amorphous InGaZnO4 (cooled at 270 K/ps), O atom (bonded to 2 In and 1 Ga; 2.07 Å from the defect) at interstitial H (charge +1; as a hydroxyl; nearest metals In at 2.7 Å, Zn at 2.8 Å, In at 2.8 Å, In at 3.1 Å and In at 3.1 Å) by DFT (r2SCAN) (remark: such values missed their lab check; a learned potential made the glass; includes a lasting rearrangement of the glass) => ¹⁷O quadrupole coupling constant (C_Q) 3.66 MHz, η (EFG) 0.42